Simulation summary

intermetallic Mg₂Zr₃Pd₃ [P6₃/mcm] by PBEsol -> N(E) within ~0.4 eV of E_F 0.811 states/eV per atom
Sc2FeSiGe [C2/m] by vdW-DF3-opt2 -> N(E) within ~0.4 eV of E_F 0.678 states/eV per atom
intermetallic Hf₆MoAl [C2/m], neutral antisite aluminum on the hafnium sublattice (Al_{Hf}) (12-fold site), 32-site supercell, all Δμ = 0 relative to the elemental phases by mBEEF (remark: doubtful: it includes the strain energy of another functional's geometry) -> defect formation energy -0.40 eV
InSbTe₂ [R3̄m], (101̄0)-oriented surface, 3.8-Å-thick slab by SCAN+rVV10 -> calculated electronic band gap 0.00 eV